With r²SCAN+D3(BJ)+SOC, we obtain for a two-dimensional (2D) nanosheet of ZrHfS4 (space group C2/c, #15) (2L) a theoretical smallest valence-to-conduction band gap at the same k-point of 1.439 eV.

Calculations on a film, in (110) orientation, of TiZrO4 (~7 Å thick ({100} of the parent tetragonal lattice), outermost O replaced by S) with HSE06 yield a theoretical smallest valence-to-conduction band gap at the same k-point of 1.969 eV.

With HISS+SOC, we obtain for the (11-20) facet of Zn4CdSe4Te (space group R3m, #160) (4.1 Å thick) a theoretical smallest valence-to-conduction band gap at the same k-point of 3.512 eV.

With HSE06+D3, we obtain for a sheet of ZrGeSSe3 (space group Cmc21) (2 layers) a theoretical smallest valence-to-conduction band gap at the same k-point of 1.635 eV.